| formula | system | method | remark | effective CN of O | average first-shell bond length of O [angstrom] |
|---|---|---|---|---|---|
| Gd-doped antipolar orthorhombic Pbca Hf₀.₅Zr₀.₅O₂ with 6.25% Gd on the cation sites and 1.56% charge-compensating O vacancies on the O sites | unstressed, disorder represented by a single Hf₁₅Zr₁₅Gd₂O₆₃ quasirandom cell | r²SCAN+rVV10 | - | 3.4 | 2.143 |
| Ge-doped monoclinic Hf₀.₅Zr₀.₅O₂ (P21/c) with 3.12% of cation sites doped and uncompensated O vacancies on 3.12% of O sites | unstressed, disorder represented by a single Zr₁₆Hf₁₅GeO₆₂ quasirandom cell | r²SCAN+rVV10 | - | 3.4 | 2.129 |
| tetragonal (P42/nmc) Hf₀.₅Zr₀.₅O₂ doped with 6.25 at.% Si (cation basis) | epitaxial constraint: polar phase (111), biaxial strain +2%, orientation of lowest energy for this phase, 1 SQS, Hf₁₅Zr₁₅Si₂O₆₄ | r²SCAN+rVV10 | the tetragonal cell is distorted, and is tetragonal only on average | 3.0 | 2.071 |
| monoclinic (P21/c) Hf0.5Zr0.5O2 with Lu on 6.25% of the cation sites and compensating vacancies on 1.56% of the O sites | clamped to the polar phase's (001) plane at 0% biaxial strain, in its own lowest orientation, one quasi-random Hf15Zr15Lu2O63 cell | r²SCAN+rVV10 | - | 3.4 | 2.135 |
| tetragonal (P42/nmc) Hf0.5Zr0.5O2 with Ce on 6.25% of the cation sites | clamped to the polar phase's (111) plane at +1% biaxial strain, in its own lowest orientation, one quasi-random Hf15Zr15Ce2O64 cell | r²SCAN+rVV10 | - | 3.3 | 2.155 |
| polar Pca2₁ phase of Hf₀.₅Zr₀.₅O₂ with 3.12 cat.% Ba and compensating vacancies on 1.56% of O sites | (001) film, +2% epitaxial strain, one Zr₁₆Hf₁₅BaO₆₃ SQS supercell | r²SCAN+rVV10 | - | 3.3 | 2.147 |
| gadolinium–silicon co-doped tetragonal ZrO₂ (P42/nmc), on 12.5% and 6.25% of cation sites respectively, with 3.12% of O sites vacant as compensation | unstressed, disorder represented by a single Zr₂₆Gd₄Si₂O₆₂ quasirandom cell | r²SCAN+rVV10 | the tetragonal cell is distorted, and is tetragonal only on average | 3.1 | 2.098 |
| polar Pca2₁ phase of Hf₀.₅Zr₀.₅O₂ with 6.25 cat.% Ba and compensating vacancies on 3.12% of O sites | unstressed, disorder represented by a single Hf₁₅Zr₁₅Ba₂O₆₂ quasirandom cell | r²SCAN+rVV10 | - | 3.2 | 2.133 |
| Pca2_1 HfO₂:(Al,Y) with 6.25% Al and 6.25% Y on the cation sublattice and 3.12% charge-compensating V_O on the O sublattice | unstressed, disorder represented by a single Hf₂₈Al₂Y₂O₆₂ quasirandom cell | r²SCAN+rVV10 | the polar phase is strongly distorted | 3.3 | 2.111 |
| antipolar orthorhombic (Pbca) Hf₀.₅Zr₀.₅O₂ doped with 18.8 cat.% Ge | unstressed, disorder represented by a single Hf₁₃Zr₁₃Ge₆O₆₄ quasirandom cell | r²SCAN+rVV10 | - | 3.0 | 2.071 |
| monoclinic (P21/c) ZrO2 with Mg on 3.12% of the cation sites and Mo on 3.12% of the cation sites | stress-free, one quasi-random Zr30MgMoO64 cell | r²SCAN+rVV10 | - | 3.4 | 2.130 |
| polar Pca2₁ phase of Hf₀.₇₅Zr₀.₂₅O₂ with 6.25 cat.% Sc and compensating vacancies on 1.56% of O sites | unstressed, disorder represented by a single Hf₂₃Zr₇Sc₂O₆₃ quasirandom cell | r²SCAN+rVV10 | - | 3.4 | 2.131 |